First-principles data

A fluorine-on-oxygen substitution complexed with a missing oxygen atom in baddeleyite-type HfO$_2$ (charge 0, spin 1/2, on the O site with 4 Hf at a mean 2.20 Å and the O site with 3 Hf at a mean 2.08 Å, about C1 symmetry, nucleus: Hf with 5 O at 2.09 to 2.22 Å and 1 F at 2.21 Å, with the most spin) was studied in DD-PBE0 on HSE06 geometries (remark: hardly checked against measurements for such a metal; the orbital term is left out, and may be large; the isotropic part lacks core polarization), where its isotropic component of the ¹⁷⁷Hf hyperfine tensor equals -12.2 MHz and its ¹⁷⁷Hf anisotropic hyperfine parameter b (A∥ = a + 2b) equals 8.35 MHz.